DFT results

At the r²SCAN ΔSCF on HSE06 geometries level, a Hf atom (bonded to 6 O at 1.99 to 2.59 Å and 1 H at 2.03 Å; bonded to the added H; 0.8 Å into the orthorhombic Hf0.5Zr0.5O2 from the interface) at an O vacancy with added 2 H (charge +2; at the interface) in a stack of o-Hf$_{0.5}$Zr$_{0.5}$O$_2$(100) on a-SiO$_2$ (remark: atoms' shifts narrowly missed their lab check; one small model of the interface; the alloy is an ordered stand-in; the frozen core made Hf's shifts 21% too large in test molecules) shows a core-level Hf 4f binding-energy shift (relative to the mean line inside the orthorhombic Hf0.5Zr0.5O2 without the defect) of 0.61 eV.
According to PBEsol ΔSCF on r²SCAN geometries, a Hf atom (bonded to 6 O at 2.04 to 2.50 Å and 1 N at 2.22 Å; bonded to the added N; 3.0 Å into the amorphous HfO2 from the electrode's outer plane) at interstitial N (0.9 Å outside the electrode's outer plane) in a stack of metal-insulator-metal structure with Pt(111) electrodes and an amorphous HfO$_2$ dielectric (remark: atoms' shifts narrowly missed their lab check; one small model of the interface; the stack has a lower, rebuilt form; the shift's zero is unsure by a few tenths of an eV; the frozen core made Hf's shifts 21% too large in test molecules) has a core-level Hf 4f binding-energy shift (relative to the mean line 3 to 5.5 Å from the metal in the amorphous HfO2 without the defect) of -0.29 eV, an initial-state part of the Hf 4f shift (relative to the mean line 3 to 5.5 Å from the metal in the amorphous HfO2 without the defect) of -0.02 eV and a final-state (screening) part of the Hf 4f shift (relative to the mean line 3 to 5.5 Å from the metal in the amorphous HfO2 without the defect) of -0.27 eV.